Task: estimate the HSE06 result for SrMgAg2Si2 (P-3m1).
Answer: formation energy per atom -0.18 eV per atom

Task: estimate the HSE06 result for Sn3PtS7Te (R3m).
Answer: formation energy per atom -0.38 eV per atom

Task: estimate the HSE06 result for SrPtAuIn (R3m) (remark: doubtful: it includes the strain energy of another functional's geometry).
Answer: formation energy per atom -0.70 eV per atom

Q: What does PBEsol give for AuCoO2 (R-3m)?
A: The formation energy per atom is -0.80 eV per atom.

Task: estimate the HSE06 result for BaLaPd2As2 (P-3m1) (remark: doubtful: it includes the strain energy of another functional's geometry).
Answer: formation energy per atom -1.33 eV per atom

Q: What does WC give for BaAsBS4 (C2/m) (remark: doubtful: it includes the strain energy of another functional's geometry)?
A: The formation energy per atom is -0.94 eV per atom.

Q: What does PBEsol give for TaHfSi2P2 (P4mm)?
A: The formation energy per atom is -0.80 eV per atom.

Task: estimate the r²SCAN result for TiRhAl2 (P-6m2).
Answer: formation energy per atom -0.56 eV per atom

Q: What does r2SCAN+SOC give for CdAu5Ag2 (Immm) (remark: doubtful: it includes the strain energy of another functional's geometry)?
A: The formation energy per atom is -0.11 eV per atom.

Task: estimate the r²SCAN result for Zr2VMo2 (R-3m).
Answer: formation energy per atom 0.10 eV per atom

Q: What does SevenNet-l3i5 (machine-learned potential) give for Rb2PdF5 (P4/mmm)?
A: The formation energy per atom is -2.16 eV per atom.

Task: estimate the r²SCAN result for Cs3Ta2BiO9 (P-3m1).
Answer: formation energy per atom -2.11 eV per atom

Task: estimate the optB88-vdW result for lead metastannate (R-3) (remark: doubtful: it relaxed to a cell whose proportions differ from the given one's by over 8%).
Answer: formation energy per atom -1.66 eV per atom

Task: estimate the PBEsol result for magnesium gallium oxide (Cmcm).
Answer: formation energy per atom -2.12 eV per atom

Q: What does LDA give for Zr4GaC2P (P-6m2)?
A: The formation energy per atom is -1.00 eV per atom.

Task: estimate the PET-OMat-S (machine-learned potential) result for SrPdH2 (R-3m).
Answer: formation energy per atom -0.51 eV per atom